Calculated properties

ordered AgIn0.5Al0.5Se2 (I-4)
functional: hybrid DFT (HSE06)
density: 5.282 g/cm³
mean distance to the nearest neighbour: 2.494 Å
lattice constant a: 6.084 Å
lattice constant c: 11.44 Å
mean distance from the Al site to its 4 nearest neighbours: 2.400 Å

Sc3HfGa2C2 (P3m1)
functional: DFT (PBEsol)
remark: without LO-TO splitting
top optical phonon: 551 cm-1

Zr2Te (P63/mmc)
functional: DFT (PBEsol)
density of states within about 0.2 eV of the Fermi level: 0.438 states/eV per atom

Mg8SeSTe6 (Pm), -1% uniaxial strain along [010]
functional: hybrid DFT (HSE06)
longest distance from Se to its first shell of neighbours: 2.585 Å
mean transverse strain: 0.335 %

Mg2NiAu4 (I4/mmm)
functional: hybrid DFT (HSE06)
computed band gap: 0.0 eV

Sr2PtH4 (I4/mmm)
functional: optB88-vdW
elastic constant C13: 25.02 GPa
elastic constant C33: 89.22 GPa
elastic constant C44: 18.58 GPa
Poisson's ratio (Hill average): 0.268
longitudinal speed of sound in a polycrystal: 3.637 km/s
transverse speed of sound in a polycrystal: 2.049 km/s

HfWRuC (P-6m2)
functional: DFT (r2SCAN)
phonon-limited resistivity at 300 K: 35 μΩ cm

Rh3NiGa2 (P-3m1), +0.75% shear strain between [0001] and [11-20]
functional: vdW-DF-cx
computed band gap: 0.0 eV